DFT results

tetragonal LiNdCl₄ (I4₁/a) / r2SCAN+rVV10 / G: 12 GPa / Young's modulus: 33 GPa